Simulation summary

[r2SCAN] Co1 Mn2 Ni1 Si2 [#187], m/n superlattice, m = 1, n = 1: density of states within about 0.4 eV of the Fermi energy = 0.611 states/eV per atom, degree of spin polarisation around EF = -21.16 %, maximum site-projected spin moment = 2.816 μ_B
[PBE] Co1 Fe1 Ni1 Pt1 [#47]: density of states within about 0.4 eV of the Fermi energy = 0.768 states/eV per atom, degree of spin polarisation around EF = -44.90 %, maximum site-projected spin moment = 2.933 μ_B
[PBE+D3(BJ)] Al2 Ba1 Pb1 Si1 [#156]: density of states within about 0.4 eV of the Fermi energy = 0.325 states/eV per atom
[WC] hcp iridium: density of states within about 0.4 eV of the Fermi energy = 1.171 states/eV per atom
[LDA] rock salt hafnium(III) nitride [#225]: density of states within about 0.4 eV of the Fermi energy = 0.289 states/eV per atom
[LDA] Cu2 Ge1 Si1 Y1 [#107]: density of states within about 0.4 eV of the Fermi energy = 0.231 states/eV per atom
[PBEsol] Hf1 N4 W2 Zr1 [#187], m/n superlattice, m = 2, n = 2: density of states within about 0.4 eV of the Fermi energy = 0.193 states/eV per atom
[PBEsol] Ge1 Pt2 Si1 [#31]: density of states within about 0.4 eV of the Fermi energy = 0.269 states/eV per atom
[PBE] Cu2 Mg1 Si1 [#194]: density of states within about 0.4 eV of the Fermi energy = 0.201 states/eV per atom
[r²SCAN+SOC] HfZr [P-6m2], 1 + 1 superlattice: density of states within about 0.4 eV of the Fermi energy = 0.874 states/eV per atom
[PBEsol] Al1 As1 Sc1 Ta1 [#6]: density of states within about 0.4 eV of the Fermi energy = 0.366 states/eV per atom
[MS2] Fe2 Ni1 Pt1 [#123], m/n superlattice, m = 1, n = 1: density of states within about 0.4 eV of the Fermi energy = 0.628 states/eV per atom, degree of spin polarisation around EF = -45.41 %, maximum site-projected spin moment = 2.859 μ_B